{"formula": "reaction Ru(CH2CHCHCH2)(PhEt)* → Ru(CH2CHCHCH2)* + PhEt* on Ru(0001) precovered with 7.5 NH per nm²", "case": "1.59 nm² cell, PhEt: ethylbenzene", "xc": "harmonic transition-state theory on RPBE//rev-vdW-DF2", "remark": "the saddle is mainly another motion than the bond's breaking; may be too fast, as any rise to the separated fragments isn't counted", "log₁₀ of the reaction probability per gas-surface collision at 300 °C, without blocking by the layer": -31.8}
{"formula": "WO(OH)Cl2* + H* → WOCl2* + H2O* on Si-terminated tetragonal WSi2(112)", "xc": "harmonic transition-state theory on optB88-vdW//rev-vdW-DF2", "remark": "the same calculation in rev-vdW-DF2 missed its lab check on barriers; the surface itself rearranges; the saddle is only one stage's, and another may be higher; DFT didn't follow the whole path", "log₁₀(k1/s⁻¹), forward step, per site with θ = 1 for each adsorbed reactant, T = 200 °C": -8.1, "log₁₀(k1/s⁻¹), forward step, per site with θ = 1 for each adsorbed reactant, T = 300 °C": -4.0, "log₁₀(k1/s⁻¹), forward step, per site with θ = 1 for each adsorbed reactant, T = 400 °C": -1.0}
{"formula": "a-HfO2 with an OH site density of 6.7 sites/nm²", "case": "reaction O-[C6H11]* + Hf(NMe2)4 → O-Hf(NMe2)3* + [C6H11]NMe2 (Hf(NMe2)4 = tetrakis(dimethylamido)hafnium) at a full inhibitor layer of 3-hexyne (bound by hexyne + H* → C6H11*; 2.5 per nm²), less one molecule per cell,, cell footprint 1.19 nm², gas pressure set to 10 Pa", "xc": "transition-state theory on r²SCAN+rVV10", "remark": "not checked against measurements; an unconfirmed saddle; one patch of a glass that a learned potential made; with estimated vibrations", "lg(A/s⁻¹) for the forward reaction of the adsorbed reactant, T = 250 °C": 8.1, "log10(k/s⁻¹) from the adsorbed state at 250 °C": -2.4}
{"formula": "α-quartz silica", "case": "oxygen–silicon divacancy, spin state with total moment 1 μB for defect charge +1 and 0 μB for defect charge 0", "xc": "hybrid DFT (HSE06)", "remark": "one charge is never the lowest (negative U); such energies were too low in their lab check", "vertical emission energy for radiative electron capture at charge state +1 [eV]": 4.48, "E_abs for hole photoemission to the valence band from q = +1 (vertical) [eV]": 3.34}
{"formula": "non-crystalline InGaZnO4", "case": "O atom (bonded to 3 In and 1 Zn; 2.62 Å from the defect) at interstitial H (charge -1; as H on metal; nearest metals Ga at 1.6 Å, In at 2.1 Å, In at 2.7 Å, Zn at 3.3 Å and In at 3.4 Å)", "xc": "DFT (r2SCAN)", "remark": "such values missed their lab check; a learned potential made the glass; usually not the lowest form at this charge", "¹⁷O NMR quadrupolar coupling parameter C_Q [MHz]": 2.67, "η (EFG)": 0.89}
{"formula": "half-OH, half-H terminated Si(100)-(2×1) surface (one of each per dimer, every OH on the same side of the row)", "case": "removal of one surface atom as SiH(g), A = 1.18 nm² per surface cell", "xc": "HSE06//r²SCAN+rVV10", "remark": "not checked against measurements; an upper bound", "E_removal (easiest site found, any ligands from the surface) [eV]": 6.82}
{"formula": "reaction Ni(Me-amd)2* → Ni(Me-amd)* + Me-amd* on Ni-terminated δ-Ni2Si(100) (axes b < a < c) precovered with 6.4 CH3 per nm²", "case": "1.57 nm² cell, Me-amd: N,N'-dimethylacetamidinate", "xc": "r²SCAN+rVV10//rev-vdW-DF2", "remark": "the same calculation in rev-vdW-DF2 missed its lab check on clean surfaces' barriers; the barrier may be too high, as the path starts above the reactants' lowest state; the saddle has no imaginary mode on a rigid slab; the surface itself rearranges; the layer rearranges into a higher form than its reference, and a lower one may exist; DFT didn't follow the whole path; the saddle is mainly another motion than the bond's breaking", "saddle-point energy with respect to the gaseous reactant [eV]": -1.20}
{"formula": "Si in place of Hf at the 180° domain wall on (010) in polar orthorhombic (Pca21) HfO2", "case": "with the tetragonal pattern reversed and the polar layers in register, which is locally Pbca, charge 0, defect at (0, 0, 0) of the non-polar parent's cell, one defect per 53 Å² of wall", "xc": "LDA on r²SCAN+rVV10 geometries", "remark": "not checked against measurements", "binding energy of the defect to the domain wall, positive for attraction [eV]": 0.011, "absolute value of the defect energy difference between the two domains [eV]": 0.000}